Calculated properties

Crystal & Space group & Case & Functional & Remark & Intrinsic resistivity at 300 K [micro-ohm cm] & lab value \\
\hline
Hf2PdIn & P4/mmm & on the lattice of Hf2CuIn & r²SCAN & doubtful & 37.0 & - \\
MgPtPd$_{2}$ & P4/mmm & - & r²SCAN & - & 11.5 & - \\
MnP-type nickel monosilicide & Pnma & -3% uniaxial strain along [001], other dimensions held & r²SCAN & - & 8.5 & unstrained NiSi (Pnma): resistivity = 14 μΩ cm \\
ScZn$_{2}$Al & P4/mmm & - & r²SCAN & - & 14.3 & - \\